First-principles data

We ran LAK on r²SCAN geometries on an In atom (bonded to 5 O; 2.10 Å from the defect) at an O vacancy (charge +2; the missing O was bonded to 1 In, 1 Ga and 1 Zn; nearest metals In at 2.1 Å, Zn at 2.2 Å, Ga at 2.4 Å, Zn at 2.9 Å and Zn at 3.0 Å) in glassy InGaZnO₄ (remark: such values missed their lab check, which had only other elements; a learned potential made the glass) and found that its ¹¹⁵In NMR quadrupolar coupling parameter C_Q is -216 MHz.